## NaMgH3 in R-3c, #167
HSE06 results
theoretical energy gap: 4.63 eV